GaAl₂As₃ [Cc, No. 9], positive charge carriers (holes); HSE06 + spin-orbit coupling; Seebeck coefficient at 600 K (doping 1e+18 per cm³): 595 μV/K; Seebeck coefficient at 600 K (doping 1e+19 per cm³): 398 μV/K; Seebeck coefficient at 600 K (doping 1e+20 per cm³): 211 μV/K; Seebeck coefficient at 600 K (doping 1e+21 per cm³): 84 μV/K
Na₃SbO₄ (trisodium antimonate) [P2/c, No. 13], negative charge carriers (e⁻); HSE06 + spin-orbit coupling; Seebeck coefficient at 600 K (doping 1e+18 per cm³): -466 μV/K; Seebeck coefficient at 600 K (doping 1e+19 per cm³): -272 μV/K; Seebeck coefficient at 600 K (doping 1e+20 per cm³): -106 μV/K